compound, space group, system, functional, VBM depth below vacuum [eV]
Al4PAs2Sb, R3m, "(11-20) surface, 8.1 Å film", PBEsol, 5.19
pyrite-type zinc diselenide (110), -, 4.5 Å film, WC, 5.21